ZrPd₇Al₂ in I4/mmm, #139 | r2SCAN | mean Bader charge (Zr) 1.82 e | mean Bader charge (Pd) -0.82 e | mean Bader charge (Al) 1.97 e
Sr2CaSnSe4 in P2/m | r²SCAN+rVV10 | mean Bader charge (Sr) 1.49 e | mean Bader charge (Ca) 1.51 e | mean Bader charge (Sn) 0.96 e | mean Bader charge (Se) -1.36 e
MnTcCl6 in C2 | r²SCAN+U+rVV10 | mean Bader charge (Mn) 1.46 e | mean Bader charge (Tc) 1.72 e | mean Bader charge (Cl) -0.53 e
MnNiAs₆ in C2/m, #12 | r2SCAN | mean Bader charge (Mn) 0.75 e | mean Bader charge (Ni) 0.12 e | mean Bader charge (As) -0.15 e